Simulation summary

crystal & symmetry & case & method & result \\
\hline
In$_3$P$_2$Sb & P3m1 & - & PET-OMAD-S (machine-learned potential) & bulk modulus 54 GPa \\
In$_2$Cu$_2$Co & P3m1 & at the lattice parameters of CoAu$_2$In$_2$ & optPBE-vdW & density of states within about 0.2 eV of the Fermi level 0.969 states/eV per atom; spin polarisation near the Fermi level -52.33 %; largest spin moment on one atom 1.116 μB \\